formula & symmetry & functional & result \\
\hline
PdS6Br2 & P-1 & r2SCAN+rVV10 shifted to the HSE06 gap & refractive index in the long-wavelength limit 2.52; ε$_∞$ 6.34; index of refraction n for 589 nm light 2.76; double refraction at long wavelengths 0.554; 589 nm birefringence 0.687; direct absorption onset at α = 1 μm⁻¹ 2.36 eV \\
Tl$_2$PuO$_2$F$_4$ & C2/m & r2SCAN meta-GGA & E(VB) − E(VB−1) in the spin channel of the valence-band maximum 0.21 eV; E$_{VBM}$ − E$_{VBM}$(opposite spin) 0.25 eV \\
Ti2PTe & R3m & r2SCAN meta-GGA & CIE L* 70; a* value -1; CIE b* -1; CIE 1976 a,b chroma 1 \\
ordered Zr$_{0.5}$Ti$_{0.5}$In & P4/mmm & r2SCAN meta-GGA & Ti NQCC (absolute value) 13.9 MHz; highest nuclear quadrupole resonance frequency of titanium 2.96 MHz; main component V$_{zz}$ of the EFG tensor at In -14.1 ×10²¹ V/m²; η of the EFG at In 0.26; In NQCC (absolute value) 263 MHz; highest nuclear quadrupole resonance frequency of indium 43.6 MHz \\